Simulation summary

C4H7N5O2 in P21/c was studied in r2SCAN+rVV10, where its mean electron mass equals 3.30 m_e.
monoclinic ilvaite CaFe3Si2O8(OH) was studied in r2SCAN+U, where its shear modulus equals 65.6 GPa, its Young's modulus equals 170 GPa, its Poisson ratio equals 0.29, its density equals 4.03 g/cm³, its hydrostatic bulk modulus equals 135 GPa and its universal anisotropy index equals 0.19. In experiments on it, the density is 4 g/cm³ (ilvaite, monoclinic).
La4FeSb2S10 in Pbcm was studied in r2SCAN, where its nearest neighbours (Fe–S) equals 2.29 Å, its nearest neighbours (Sb–S) equals 2.46 Å and its nearest neighbours (La–S) equals 2.92 Å.
Sc3CSe2 in C2/m was studied in r2SCAN, where its elastic constant (C46) equals 12.5 GPa.
Within r2SCAN, VMo in Cmmm is found to have a volume of 14.4 Å³/atom.
CdReO4I in C2/m was studied in r2SCAN, where its calculated least direct gap with spin-orbit coupling equals 2.22 eV.
Within r2SCAN, half-Heusler MgCuBi in F-43m is found to have a mean Bader charge (Mg) of 1.58 e, a mean Bader charge (Cu) of -0.73 e and a mean Bader charge (Bi) of -0.85 e.
Within r2SCAN+U, CsAlVF6 in Imma is found to have a net moment of 0.33 μB/atom.
Within r2SCAN, Ca2YNi6Zn9 in P6/mmm is found to have a wavelength (dip in reflectance) of 430 nm and a reflectance (dip in reflectance) of 49 %.
Within r2SCAN+U+rVV10, Fe2(C2O4)(HPO4)2·4H2O in P21/c is found to have a shear modulus of 21.9 GPa, a Young's modulus of 55.7 GPa, a Poisson ratio of 0.27, a density of 2.57 g/cm³, a hydrostatic bulk modulus of 39.6 GPa and a universal anisotropy index of 1.1.
Within r2SCAN, Cu14GeSi in Amm2 is found to have a mean Bader basin volume (Cu) of 11.5 Å³, a mean Bader basin volume (Ge) of 14.0 Å³ and a mean Bader basin volume (Si) of 13.2 Å³.
Y2ScCuAl3Ge2 in Amm2 was studied in r2SCAN, where its electrons per atom (filled shells, Al 3p) equals 2.3, its band centre from the Fermi level (filled shells, Al 3p) equals -3.54 eV, its electrons per atom (filled shells, Ge 4s) equals 1.3, its band centre from the Fermi level (filled shells, Ge 4s) equals -9.10 eV, its electrons per atom (filled shells, Ge 4p) equals 3.1 and its band centre from the Fermi level (filled shells, Ge 4p) equals -3.05 eV.
Within r2SCAN, La2NbIr4Ge3 in P-4m2 is found to have a states at the Fermi level of 0.73 per eV per atom.
Within r2SCAN, Sr2Zn3Ga5 in Ibam is found to have an energy of formation of -0.43 eV/atom.
TaAsO4 in Pnna was studied in r2SCAN, where its density equals 6.65 g/cm³.
MgPt3Cu2 in Cmmm was studied in r2SCAN, where its mean interband ε2 from 800 to 2500 nm equals 34.
ScTi2SnC in P4/mmm was studied in r2SCAN, where its plasma frequency equals 2.46 eV, its rms Fermi velocity equals 2.50 ×10⁵ m/s, its resistivity times mean free path equals 22.8 ×10⁻¹⁶ Ω m², its lowest plasma frequency equals 2.20 eV, its highest plasma frequency equals 2.59 eV and its resistivity times mean free path along best axis equals 19.9 ×10⁻¹⁶ Ω m².
BaPd3Si2 in P6/mmm was studied in r2SCAN, where its quadrupole coupling size (Pd) equals 37.9 MHz, its highest NQR line (Pd) equals 10.9 MHz, its field gradient Vzz (Si) equals -1.15 ×10²¹ V/m² and its field gradient's asymmetry (Si) equals 0.00.
CuSnP2 in I-42d was studied in r2SCAN, where its unscreened plasma energy of free electrons equals 4.40 eV, its least unscreened plasma energy over polarisations equals 4.29 eV, its lowest plasmon equals 1.79 eV, its width of clear window above plasmon equals 0.00 eV, its sunlight absorbed by an opaque piece equals 53 % and its daylight through a 10 nm film equals 61 %.
Within r2SCAN, kyanite (Al2SiO5) is found to have an electrons per atom (filled shells, Al 3p) of 0.7, a band centre from the valence band top (filled shells, Al 3p) of -4.10 eV, an electrons per atom (filled shells, Si 3p) of 0.9, a band centre from the valence band top (filled shells, Si 3p) of -4.66 eV, an electrons per atom (filled shells, O 2p) of 5.2 and a band centre from the valence band top (filled shells, O 2p) of -2.84 eV.
Within r2SCAN+rVV10 shifted to the HSE06 gap, Sr8Ge3N4 in Cc is found to have a refractive index at 589 nm (nearly perpendicular to the bc plane) of 3.52, a refractive index at 589 nm (along b) of 3.77 and a refractive index at 589 nm (at 6° from c) of 3.71.
Y4InC2Bi in P-6m2 was studied in r2SCAN, where its field gradient Vzz (In) equals -35.7 ×10²¹ V/m², its field gradient's asymmetry (In) equals 0.00, its quadrupole coupling size (In) equals 667 MHz, its highest NQR line (In) equals 111 MHz, its field gradient Vzz (C) equals 0.48 ×10²¹ V/m² and its field gradient's asymmetry (C) equals 0.00.
CaMg2Al6O12 in P-6 was studied in r2SCAN, where its mean electron mass equals 1.30 m_e.
Within r2SCAN, Y3Ag4AsS8 in R-3m is found to have a mean Bader charge (Ag) of 0.50 e, a mean Bader charge (Y) of 2.02 e, a mean Bader charge (As) of 0.91 e and a mean Bader charge (S) of -1.12 e.